First-principles data

Si(100)-(2×1), with one F on each dimer atom, etch step (*Si)2(*SiF)SiF + HF(g) → (*Si)(*SiF)SiF2 + *SiH (HF breaking the Si-Si back bond; doped with P; P in place of a subsurface Si, two bonds from the site), 1.18 nm² cell | RPBE//r²SCAN+rVV10 (remark: not checked against measurements; a state is metallic, and so sensitive to the k-mesh; for very heavy doping, and the dopant's effect is uncertain by about 0.1 eV) | ΔE_rxn from isolated reactants to product: -0.08 eV
the reaction cyclo[C(C)CHCHCHCH]* → cyclo[C(C)CCHCHCH]* + H* on Rh(211) | rev-vdW-DF2 (remark: not checked against measurements) | ΔE of reaction with adsorbates at infinite separation: 0.27 eV
clean Mo(110) surface, reaction phenol → OPh* + H* (by O-H scission), 1.12 nm² cell | RPBE//r²SCAN+rVV10 (remark: not checked against measurements) | annealed-surface reaction energy, separated reactants to adsorbed products: -1.99 eV
bond scission of adsorbed CH3N(C)CH3 that gives CH3N(C)CH2* and H* on tungsten (110) | rev-vdW-DF2 (remark: not checked against measurements) | ΔE of reaction with adsorbates at infinite separation: -0.36 eV